Calculated properties

* amorphous InGaZnO4 cooled from the melt at 270 K/ps, Zn atom (bonded to 4 O; 3.12 Å from the defect) at interstitial H (charge -1; as a hydroxyl; nearest metals In at 2.4 Å, In at 2.6 Å, Zn at 2.6 Å, Zn at 2.8 Å and Ga at 2.9 Å): HSE06 on r2SCAN geometries (remark: such values missed their lab check; a learned potential made the glass; it may ionize in a larger cell; metals trap two of the electrons, and in HSE06 such forms are almost never as stable as charge +1; includes a lasting rearrangement of the glass) ⁶⁷Zn quadrupole coupling C_Q (eQV_zz/h) 23.7 MHz
* ferroelectric o-phase (Pca21) Hf0.5Zr0.5O2 (001) layer between two grounded Mo (110) contacts, 8 cation planes thick, ordered alloy, bcc Mo strained to fit the film, abrupt single-domain model, polarization counted from cubic fluorite, with Sr in place of all the outermost cations and 1 O removed for each outermost cation at its top interface: PBEsol with a finer k-mesh on r2SCAN+rVV10 geometries (remark: not checked against measurements) energy of the up-polarized state relative to the down-polarized state -0.21 J/m2
* HfO2 (Pca21), F on O's site next to La on Hf's site, charge -1, spin 1/2, on the O site with 3 Hf at a mean 2.10 Å, about C1 symmetry, nucleus: Hf with 7 O at 2.05 to 2.25 Å, 3.14 Å from the atom with the most spin: DD-PBE0 on HSE06 geometries (remark: this charge is never the stable one; the electron may be partly the host's own) Voronoi spin population of the atom 0.220 electrons
* wurtzite aluminium nitride (#186), Al_i defect, N↑ − N↓ equivalent to 1 μB at q = 0 and 0 μB at q = -1, higher-lying local minimum at q = 0: HISS (remark: such values missed their lab check) luminescence band width at 0 K for capture of a hole by the defect with charge -1 0.39 eV
* zinc-blende indium(III) phosphide (#216), N_i defect, charge state q = 0, spin S = 1/2: r2SCAN meta-GGA (remark: rough, as an atom is too loosely held to be harmonic) N–P stretching force constant for the nearest P atom 30.2 eV/Å², harmonic nitrogen–indium stretch constant for the 2 closest indium atoms 7.5 eV/Å²
* the gas-phase oxidative addition RhCl(PF3) + HF → RhHClF(PF3): PW6B95-D3(BJ)//ωB97X-D3(BJ) (remark: the same calculation in ωB97M-V missed its lab check on activation energies) enthalpy barrier at 298 K with respect to the free reactants on the triplet potential energy surface 132.1 kJ mol⁻¹
* reaction Ru(acac)2(CO)2* → Ru(acac)(CO)2* + acac* on Al-terminated RuAl(100) precovered with 14.9 Al per nm², 1.61 nm² cell, acac: acetylacetonate: r2SCAN+rVV10//rev-vdW-DF2 (remark: the same calculation in rev-vdW-DF2 missed its lab check on clean surfaces' barriers; the layer is metastable; DFT didn't follow the whole path) transition-state energy relative to the gas-phase reactant -1.30 eV
* (101) surface of α-cristobalite SiO2 bearing 2.4 trimethylsiloxy and 2.4 OH groups per square nanometer, C atom (in C2H2; bonded to H and C, and to C of the surface) of reacted C2H2 (turned into C3H5 (with CH3 from the slab, on Si)), surface coverage 0.61 nm⁻²: HSE06 ΔSCF on r2SCAN+rVV10 geometries (remark: its lab check passed, but had no case like this; one of several forms of this termination; other products may be lower) C 1s core ionization energy (relative to the vacuum level of the surface with no adsorbate, calibrated using one experimental peak) 289.31 eV
* near-interfacial V_O in an amorphous SiO2/InGaZnO4 bilayer, both layers amorphous, 0.8 Å into the a-InGaZnO4 from interface 1: HSE06 hybrid DFT (remark: one site in one model; one charge is only metastable; includes a wider rearrangement of the stack; an unsure charge correction; a lower structure may be missing; this method missed its lab check) ε(+2/+1) − E_VBM, a-InGaZnO4 3.86 eV
* O interstitial near the Al2SiO5/GaN(0001) interface, 0.4 Å into the amorphous Al2SiO5 from interface 2, the N face, (000-1), of GaN against Al2SiO5, bonded to 1 H + 1 N at charge 0, bonded to 2 Al at charge -2: HISS (remark: one site in one model; shallow levels aren't counted; includes a wider rearrangement of the stack; the defect moves or rebonds away from this site) thermodynamically stable charge state for EF at the GaN valence band maximum 0.00 e, stable charge state at the CBM of GaN -2 e
* hydroxylated wurtzite ZnO(0001) (5.6 bridging OH/nm²), C atom (bonded to H and 2 C; one of 3 alike) of intact adsorbed pyridine, surface coverage 0.92 nm⁻²: r2SCAN on r2SCAN+rVV10 geometries (remark: the slab has an unscreened polarization field; a bond of the surface opens; less sure, as electrons probably drifted into a level that the hole pulls down) Bader charge on C in the core-hole state, including the charge of the hole -1.25 e, change in adsorbate Bader electron population from the ground state to the core-hole state (overestimates electron transfer) 0.26
* hafnon (hafnium orthosilicate), (Si_Hf–Si_Hf) defect complex, charge 0, atom: Si with 5 O at 1.69 to 1.88 Å, part of the defect: r2SCAN ΔSCF (remark: such values missed their lab check; the frozen core may make Si's shifts 10 to 20% too large) Si 2p core-level binding energy shift from the defect-free crystal 1.87 eV, Si 2p initial-state CLS vs. defect-free bulk 1.98 eV, final-state contribution to the Si 2p core-level shift relative to the perfect crystal -0.11 eV
* bare β-Mo2N-type tetragonal W2N(001), ordered monolayer of the amine C8H19N (R-NH2 → RNH2*, R = octyl), packing density 5.46 molecules/nm², 1 per supercell: r2SCAN+rVV10 on rev-vdW-DF2 geometries (remark: not checked against measurements) work function of the bare surface 3.92 eV
* bare α-Al2O3(0001), ordered monolayer of the carboxylic acid C7H5F9O2 (R-COOH → RCOO* + H*, R = 1H,1H,2H,2H-perfluorohexyl, H* on a surface anion), 2.56 molecules per nm², 1 per cell: rev-vdW-DF2 (remark: this kind of calculation missed its lab check; such tilts were far too large; includes a rearrangement of the surface) inclination of the molecular tails to the surface normal 64 °
* niobium subnitride (#162), V_N–O complex, energetically most favorable N site: r2SCAN meta-GGA (remark: not checked against measurements; includes the vacancy's move to another kind of site) log₁₀(N_vac/N_host) for a trapped O fraction of 0.5 at T = 100 °C -23.8, log₁₀(N_vac/N_host) for a trapped O fraction of 0.5 at T = 400 °C -13.4, log₁₀(N_vac/N_host) for a trapped O fraction of 0.5 at T = 800 °C -8.5
* niobium mononitride (#187), K_Nb defect, chemical potentials bounded by the elemental phases or spontaneous vacancy formation, competing compounds not considered: RPBE on r2SCAN geometries (remark: not checked against measurements; a structure wasn't relaxed in its final electronic state) defect formation energy of dissolved K, Nb-rich chemical potentials, bulk K reference 6.67 eV, defect formation energy of dissolved K, N-rich chemical potentials, bulk K reference 4.76 eV
* 6-atom Zn cluster on the Rh(111) surface, lowest-energy geometry found, no chemical reaction with the support: RPBE (remark: the same calculation in r2SCAN+rVV10 missed its lab check; a larger cell may hold a lower, longer shape) energy gain per atom on clustering of isolated adatoms (positive if clustering is favorable) 0.10 eV, adatom detachment energy (one atom, final state an isolated adatom) 0.25 eV, energy per atom relative to the bulk metal -0.60 eV, average energy per atom needed to remove all atoms of the cluster from the surface to vacuum as free atoms 1.34 eV, binding energy relative to separate adsorbed clusters of 4 and 2 atoms (positive if bound) 0.37 eV, binding energy relative to separate adsorbed clusters of 3 and 3 atoms (positive if bound) 0.31 eV
* amorphous In-Zn oxide (In:Zn = 2:1), Zn atom (neighbours O at 1.97, 2.00, 2.08, 2.12 and 2.19 Å; nearest metal Zn at 2.91 Å), defect-free, quenched sample 5: LAK ΔSCF on r2SCAN geometries (remark: not checked against measurements; a learned potential made the glass) ΔBE(Zn 2p) relative to the Zn mean in the defect-free film 0.17 eV
* 4H-carborundum, (Cl_C–As_Si) defect complex, 4H polytype, charge +1, spin 1/2, on the hexagonal site of C and the hexagonal site of Si, about Cs symmetry, nucleus: As with 3 C at 1.91 Å and 3 Si at 2.51 Å, part of the defect, 4.23 Å from the atom with the most spin: HSE06 hybrid DFT (remark: rough, as it's sensitive to the k-mesh; the isotropic part lacks core polarization; in a test radical the isotropic part was over 25% off the all-electron value) ⁷⁵As hyperfine principal component A1 (ordered by increasing magnitude) 8.05 MHz, intermediate-magnitude principal value of the ⁷⁵As hyperfine tensor 8.10 MHz, ⁷⁵As A-tensor principal value A3 (ordered by increasing magnitude) 8.43 MHz
* SiH3CH3* dissociation to SiH2CH3* + H* on the (110) face of Si-terminated Mo3Si carrying 3.7 PF3 per nm², in-plane cell area 1.35 nm²: harmonic transition-state theory on RPBE//rev-vdW-DF2 (remark: the layer rearranges into a higher form than its reference, and a lower one may exist; the saddle has no imaginary mode on a rigid slab) log₁₀(k_−1/s⁻¹), reverse step, per site with θ = 1 for each reacting adsorbate, T = 300 °C 10.6
* GaAs (F-43m), interstitial H at the As core of the Lomer edge dislocation, Burgers vector 1/2⟨110⟩, line along ⟨110⟩, glide plane (001), core structure: 5/7 ring, one defect per 16.0 Å of line: HSE06 on r2SCAN geometries (remark: not checked against measurements; the crystal between the cell's cores is strongly sheared) thermodynamically stable defect charge state at the core, EF at 47% of the band gap above the VBM -1 e, stable q (bulk site, EF 47% of the way from VBM to CBM) 1 e, charge transition level ε(+1/-1) in the bulk, relative to the VBM 0.92 eV
* Zr-substituted wurtzite ZnO (cation-site fraction 2.08%) with compensating cation vacancies (cation-site fraction 2.08%), fully relaxed, one Zn46ZrO48 SQS, uniform switching through the layered hexagonal (P6_3/mmc) structure: r2SCAN+rVV10 transition-state cell volume normalized per cation site 22.57 Å³, c/a ratio in the transition-state geometry 1.309, calculated Eg (at the transition state) 1.46 eV
* CF2 adsorbed on GaN(0001) with 3/4 of the surface Ga atoms capped by H, coverage 0.95 × 10¹⁴ cm⁻², molecular state: HSE06-D3//r2SCAN+rVV10 (remark: not checked against measurements; the slab has an unscreened polarization field; at best metastable, as a reacted form is lower in r2SCAN+rVV10) adsorption energy, defined as E(adsorbate/surface) − E(surface) − E(free adsorbate) -1.19 eV
* aqueous [Ta(C6H5O3)(OH)4], distorted octahedral, singlet, ligand bound by 1 carbonyl O and 1 phenolic O; ligand, in any protonation state: maltolate: B3LYP-D4/C-PCM with no outer waters highest ν_harm 3831 cm-1
* Hf0.5Zr0.5O2:Ga,F (P21/c monoclinic) with 3.12% cation-site Ga and 1.56% anion-site F, fully relaxed, single Zr16Hf15GaO63F SQS: r2SCAN+rVV10 mean Z* of Ga 3.56 e, mean Z* of Hf 5.16 e, mean Z* of Zr 5.24 e, mean Z* of O -2.59 e, mean Z* of F -1.52 e
* [Cr(C6H6O7)(H2O)4]⁺ = [Cr(C6H5O7)(H2O)3] + H2O + H⁺ (aqueous), ligand, in any protonation state: citrate: ωB97M-V/SMD//B3LYP-D4 with no outer waters and a literature proton hydration energy (remark: this method missed its lab check; the method's mean absolute error on like measurements is 4.1 log units) dissociation constant (pKa, 25 °C) -6.0, standard free energy of reaction (ΔG°_r, 25 °C) -34.2 kJ mol⁻¹
* gaseous Fe(C6H6)(C4H6), name: (benzene)(butadiene)iron: G0W0@ωB97X-D3(BJ)//ωB97X-D3(BJ) (remark: not checked against measurements) electron binding energy of occupied level 13, numbered downward from the highest with degenerate levels taken together 15.2 eV, electron binding energy of occupied level 14, numbered downward from the highest with degenerate levels taken together 16.1 eV, electron binding energy of occupied level 15, numbered downward from the highest with degenerate levels taken together 16.2 eV, electron binding energy of occupied level 16, numbered downward from the highest with degenerate levels taken together 16.9 eV, electron binding energy of occupied level 17, numbered downward from the highest with degenerate levels taken together 18.0 eV, electron binding energy of occupied level 18, numbered downward from the highest with degenerate levels taken together 19.7 eV
* N_O-H complex near the amorphous Al2O3/bixbyite In2O3(001) interface, 2.5 Å from interface 1, on the bixbyite In2O3 side: HISS (remark: one site in one model; includes a wider rearrangement of the stack; the passivant doesn't stay bonded at the defect; not checked against measurements) binding energy of H relative to a free H atom (positive if bound), charge state +3 before and after binding 2.30 eV
* a 4-atom Sn cluster on Ir(111), unreacted with the surface: DFT (PBEsol) (remark: the same calculation in r2SCAN+rVV10 missed its lab check) E_upright/heaped − E_flat 1.88 eV
* tetragonal barium titanium oxide, Sc_Ba defect, best-case growth conditions for incorporation, μ_Sc = -2.96 eV and μ_Ba = -2.29 eV with the elemental standard states as zero: r2SCAN with HSE06 band edges (remark: the perfect host is probably unstable at 0 K; not checked against measurements) defect formation energy at the valence band maximum (q = +1) -1.95 eV, formation energy with the Fermi level at midgap -0.30 eV
* gaseous Mo(cod)(CO)4, name: tetracarbonyl(1,5-cyclooctadiene)molybdenum: binary-encounter-Bethe (BEB) theory on G0W0 levels//ωB97X-D3(BJ) (remark: not checked against measurements) total electron-impact ionization cross section at 50 eV 37.2 Å², total electron-impact ionization cross section at 70 eV 39.8 Å², total electron-impact ionization cross section at 100 eV 39.1 Å², total electron-impact ionization cross section at 200 eV 31.6 Å², total electron-impact ionization cross section at 500 eV 18.8 Å², total electron-impact ionization cross section at 1000 eV 11.5 Å²
* H/Ge(110) (H-capped everywhere but the reacting site), gain peak (mostly the Ge-H stretch of GeH bonded to three Ge) in the infrared difference spectrum (after less before, reacting groups only, field normal to the surface, 20 cm-1 line width) of the step B2H6(g) → BH3* + BH3(g) (at two bonded surface atoms (bare Ge and bare Ge)), in-plane cell area of 1.4 nm²: r2SCAN+rVV10 (remark: not checked against measurements; the product may have lower forms) increase in infrared intensity per cell (equivalent single line of the same height) 10 km/mol